Calculated properties

HSE run on Rb2Cu2STe (Amm2), +3% uniaxial strain along [010], other dimensions held finished: mean NN distance = 2.655 Å, shortest Te–neighbor distance in the first coordination shell = 2.456 Å, longest Te bond length in the first coordination shell = 2.456 Å
GGA-PBEsol run on tetragonal PrSCl (P4/nmm, #129), +2.4% shear strain between [110] and [001] finished: mean NN distance = 2.806 Å, shortest Cl–neighbor distance in the first coordination shell = 2.877 Å, longest Cl bond length in the first coordination shell = 2.950 Å
r²SCAN run on orthorhombic PtNi3Si4 (Cmc2_1, #36), +2.25% shear strain between [100] and [010] finished: mean NN distance = 2.300 Å, shortest Pt–neighbor distance in the first coordination shell = 2.372 Å, longest Pt bond length in the first coordination shell = 2.817 Å
r²SCAN run on rhombohedral Sc4IrNi2Zn (R-3m, #166), -1.5% uniaxial strain along [1-100], other dimensions held finished: mean NN distance = 2.733 Å, shortest Sc–neighbor distance in the first coordination shell = 2.724 Å, longest Sc bond length in the first coordination shell = 3.283 Å
GGA-PBEsol run on ordered PbS0.5Se0.5, 2D form, +1.6% biaxial strain in its plane finished: mean NN distance = 2.714 Å, distance between the outermost atomic planes = 2.762 Å, shortest S–neighbor distance in the first coordination shell = 2.658 Å, longest S bond length in the first coordination shell = 3.226 Å
r²SCAN run on hexagonal TaMoC2 (P-6m2, #187), +4.5% shear strain between [0001] and [11-20] finished: mean NN distance = 2.180 Å, shortest Ta–neighbor distance in the first coordination shell = 2.217 Å, longest Ta bond length in the first coordination shell = 2.330 Å
r²SCAN run on FeRu3Al12 (Amm2), -2.25% biaxial strain in the (001) plane, other dimensions held finished: mean NN distance = 2.375 Å, shortest Al–neighbor distance in the first coordination shell = 2.322 Å, longest Al bond length in the first coordination shell = 2.533 Å
r²SCAN run on ZrHf2SiC4 (R3m), on the lattice of ZrNb2SiC4 finished: mean NN distance = 2.203 Å, mean distance d_avg of the 6 nearest atoms from the Hf site = 2.260 Å
GGA-PBEsol run on monoclinic CuAgSi4As6 (Cm, #8), on the lattice of CuAgSi4P6 (remark: doubtful: a control may not isolate what it is meant to, or may not be quite as described) finished: mean NN distance = 2.272 Å, mean distance d_avg of the 4 nearest atoms from the As site = 2.314 Å
r²SCAN run on Sr3Tl (P4/mmm), on the lattice of Sr3Al finished: mean NN distance = 3.617 Å, mean distance d_avg of the 8 nearest atoms from the Tl site = 3.469 Å
r²SCAN run on tetragonal NbAg3 (P4/nmm, #129), on the lattice of HfAg3 finished: mean NN distance = 2.918 Å, mean distance d_avg of the 12 nearest atoms from the Nb site = 3.031 Å
HSE run on hexagonal La2O3 (P-3m1, #164), +3.6% shear strain between [11-20] and [1-100] finished: mean NN distance = 2.419 Å, shortest La–neighbor distance in the first coordination shell = 2.355 Å, longest La bond length in the first coordination shell = 2.775 Å